Simulation summary

CuPu₃S₆ [Cmc2₁, orthorhombic] was studied in r2SCAN, where its minimum copper–sulfur bond distance d_min equals 2.30 Å and its minimum plutonium–sulfur bond distance d_min equals 2.71 Å.
Y₂Fe₁₂P₇ [P6̄, hexagonal] was studied in r2SCAN, where its Y 4d PDOS per atom integrated over occupied states equals 2.5, its Y 4d-band center vs. E_F (occupied states) equals -3.52 eV, its Fe 3d PDOS per atom integrated over occupied states equals 6.8, its Fe 3d-band center vs. E_F (occupied states) equals -2.69 eV, its P 3p PDOS per atom integrated over occupied states equals 3.8 and its P 3p-band center vs. E_F (occupied states) equals -5.30 eV.